Q: What does PBEsol give for In3AlO6 (No. 146)?
A: The energy of formation is -2.0 eV per atom.

Q: What does PBE give for SnGeSi2O8 (No. 10)?
A: The transverse speed of sound in a polycrystal is 5.026 km/s and the elastic Debye temperature is 783.6 K.

Q: What does PBEsol give for La2PdCuSb4 (P-4m2) (+1.5% biaxial strain in the (001) plane)?
A: The strain normal to the (001) plane is -1.714 %.

Task: estimate the PBE result for TaNi2 (I4/mmm) (at 3 GPa).
Answer: density of states within about 0.2 eV of the Fermi level 0.442 states/eV per atom, mean Fermi velocity 4.160 10⁵ m/s, Drude plasma energy (mean over directions) 4.170 eV, Drude plasma energy (in the basal plane) 4.314 eV, Drude plasma energy (along c) 3.865 eV and resistivity times mean free path, ρλ (mean over directions) 13.23 10⁻¹⁶ Ω m²

Q: What does PBEsol give for TaW (No. 10)?
A: The density of states within about 0.2 eV of the Fermi level is 0.737 states/eV per atom.

Task: estimate the mBJ result for Sn2SSe3 (No. 156).
Answer: hole mass (harmonic mean over directions) 0.794 m_e

Q: What does SevenNet-0 (machine-learned potential) give for La2FeAlO6 (P4/mmm)?
A: The bulk modulus is 177 GPa.

Task: estimate the GFN1-xTB (tight binding) result for SbGa4PAs4 (No. 8) (remark: without LO-TO splitting).
Answer: top optical phonon 316 cm⁻¹

Task: estimate the Stillinger-Weber (force field) result for Zn2SeTe (No. 160) (+1.5% (0001) biaxial strain) (remark: without LO-TO splitting).
Answer: top optical phonon 308 cm⁻¹

Q: What does Stillinger-Weber (force field) give for Zn3S2Te (No. 156)?
A: The elastic constant C44 is 27.14 GPa, the Poisson's ratio (Hill average) is 0.344, the longitudinal speed of sound in a polycrystal is 5.743 km/s, the transverse speed of sound in a polycrystal is 2.804 km/s and the elastic Debye temperature is 330.3 K.

Q: What does LDA give for HP3-silicon disulfide?
A: The shear modulus (Hill average) is 22.47 GPa, the Young's modulus (Hill average) is 55.57 GPa, the elastic constant C11 is 65.44 GPa, the elastic constant C12 is 0.48 GPa and the elastic constant C13 is 39.90 GPa.

Task: estimate the BLYP result for TiSiO4 (Cmmm).
Answer: lowest optical phonon at the zone centre (negative if imaginary) 56.78 cm⁻¹

Q: What does r2SCAN give for Ga2TeS (No. 166)?
A: The volume is 21 Å³ per atom.

Task: estimate the PBE result for ZrSnO4 (No. 115).
Answer: energy of formation -2.5 eV per atom

Q: What does PBE give for Hg4ZnSe5 (No. 119)?
A: The energy of formation is -0.3 eV per atom.

Task: estimate the LDA result for GaBPSb (P3m1) (+1.6% biaxial strain in the (10-10) plane, other dimensions held) (remark: without LO-TO splitting).
Answer: top optical phonon 650 cm⁻¹